## ordered SnZn2Se0.5Te2.5 (#156)
DFT (PBEsol) results
calculated density: 6.874 g/cm³
mean distance to the closest neighbouring atom: 2.860 Å
unit-cell parameter a: 4.096 Å
c lattice constant: 20.21 Å
average nearest-neighbor distance at the 6-coordinate Zn site: 2.843 Å

## V5Mo (#65)
OFR2 results
cell volume per atom: 13.5 Å3/atom